According to PBEsol+DMFT, As3 Ir4 Mn1 Nd2 (P-4m2, #115) has a largest lasting moment of a d shell in the paramagnet of 2.974 μB and a largest instantaneous moment of a d shell of 3.261 μB.
At the DD-r²SCANH level, Hg2GaAlCl4 (Cm) shows a calculated smallest direct gap of 2.069 eV.
According to HSE12s, Ca1 Ni1 O3 (Pm-3m, #221) has a lowest optical phonon at the zone centre (negative if imaginary) of 118.8 cm⁻¹.
At the rVV10 level, SnSTe (P2/m) shows a volume of 28.6 Å³/atom.
At the MACE-MPA-0 (machine-learned potential) level, TlRbSn2O3 (R-3m) shows a volume of 24.4 Å³/atom.
At the PBEsol+DMFT level, Pt2NiAl4 (R-3m) shows a largest lasting moment of a d shell in the paramagnet of 0.092 μB, a largest instantaneous moment of a d shell of 0.960 μB and a mass enhancement of the quasiparticles of 1.109.
At the rev-vdW-DF2 level, S2 Se2 Sn1 Ti1 (P-3m1, #164) shows a formation energy of -0.82 eV/atom.
At the optPBE-vdW level, Co1 Ir1 Zn6 (Pmm2, #25) shows a volume of 13.9 Å³/atom.
According to r²SCAN, MgZn5S4Se2 (P3m1) (at 3 GPa) has a hole mass (harmonic mean over directions) of 0.456 m_e.
According to HSEsol, inverse Heusler Fe2CoSi has a calculated band gap of 0.00 eV.
At the GGA-PBEsol level, C3 Hf1 Si1 Ti3 (R3m, #160) (+0.5% [0001] uniaxial strain) shows a volume of 12.0 Å³/atom.
At the TM level, Fe2 Si1 Zn1 (P4/mmm, #123) (+4.5% [001] uniaxial strain, lateral dimensions fixed) shows a magnetic moment of 0.36 μB/atom.
At the PBEsol+DMFT level, Al2 Fe1 O1 Sn4 (P-3m1, #164) shows a largest lasting moment of a d shell in the paramagnet of 1.264 μB, a largest instantaneous moment of a d shell of 2.056 μB and a mass enhancement of the quasiparticles of 1.909.
According to mBJ, cubic perovskite LaInO3 has a reflectance at 589 nm of 15.30 %, a refractive index at 589 nm of 2.283, an extinction coefficient at 589 nm of 0.069, a refractive index at 193 nm of 2.329 and an extinction coefficient at 193 nm of 1.460.
At the HSE level, Nb1 Pt4 S1 Se9 (P3m1, #156) (remark: doubtful: it includes the strain energy of another functional's geometry) shows a formation energy of -0.57 eV/atom.
At the HSE level, O5 Ta1 V1 (Pmc21, #26) (+4.5% biaxial strain parallel to (001)) shows a calculated band gap of 2.64 eV.